{"compound": "Hf2In2C", "space_group": "R-3m", "method": "HSE06", "atomic volume [Å³/atom]": 19.5}
{"compound": "V8Pt", "space_group": "I4/mmm", "method": "r2SCAN", "atomic volume [Å³/atom]": 13.4}
{"compound": "CuCd2AlTe4", "space_group": "I-42m", "method": "HSE06", "atomic volume [Å³/atom]": 31.4}
{"compound": "Mo2TiSiC4", "space_group": "P3m1", "method": "PBEsol", "atomic volume [Å³/atom]": 12.0}
{"compound": "Cu6AlSn", "space_group": "P-6m2", "method": "SevenNet-l3i5 (machine-learned potential)", "atomic volume [Å³/atom]": 13.4}
{"compound": "ordered Cs0.75Rb0.25I", "space_group": "Im-3m", "method": "SCAN", "atomic volume [Å³/atom]": 47.3}
{"compound": "LuTa3O9", "space_group": "Pnma", "method": "PBEsol", "atomic volume [Å³/atom]": 11.4}
{"compound": "Ni9ZnSb2", "space_group": "I4/mmm", "system": "I4/mmm ordered phase, 67% dissimilar pairs", "method": "PET-OMat-S (machine-learned potential)", "atomic volume [Å³/atom]": 12.4}